Cd6S2Se3Te [No. 157] was studied in DFT (PBEsol), where its hole eff. mass (directional harmonic avg.) equals 0.220 mₑ, its Hill-averaged shear modulus GH equals 15.33 GPa, its VRH-averaged elastic modulus E equals 41.96 GPa, its elastic modulus C11 equals 74.46 GPa and its elastic modulus C12 equals 45.10 GPa.